First-principles data

Within r2SCAN meta-GGA, the (001) face of monoclinic Pt2AuAg8 in C2/m (6.1 Å film) is found to have a WF of 4.5 eV.
Within DFT (PBEsol), the (110) face of tetragonal ordered Hf0.4Zr0.4Ti0.2N in I4mm (6.7 Å film) is found to have a WF of 2.4 eV.
The (010) face of monoclinic Co2AgCu2Al5 in Cm (6.0 Å film) was studied in r2SCAN meta-GGA, where its WF equals 4.6 eV.
Within vdW-DF-C09, the (10-10) surface of LaScPt2Ge2 in P-3m1 (3.8 Å film) is found to have a WF of 4.4 eV.
The (110) surface of Zr2MoAu in P4/mmm (7.2 Å film) was studied in SCAN+rVV10, where its WF equals 4.2 eV.
Within optB88-vdW, the (100) face of orthorhombic LaFeSi2 in Cmcm (4.1 Å film) is found to have a WF of 3.1 eV.
The (010) face of monoclinic InAuNiSn in C2/m (10.3 Å film) was studied in DFT (PBEsol), where its WF equals 4.6 eV.
Within DFT (PBEsol), the (001) face of tetragonal NbNi4P2 in P42/mnm (8.8 Å film) is found to have a WF of 4.8 eV.